Calculated properties

[RPBE] Ag interface diffusion at the Cu(111) ∥ TaN(0001) CSL interface (WC-type TaN, Ta termination), 4:3 coincidence cell, rotation angle 30°, TaN strained by -0.6% and -0.6% (remark: the same calculation in r2SCAN missed its lab check; an idealized interface): relative energy of substitutional Ag, referenced to the most stable Ag state there = 0.00 eV, energy difference between the substitutional Ag–vacancy pair on Cu sites and the most stable state of Ag there = 0.34 eV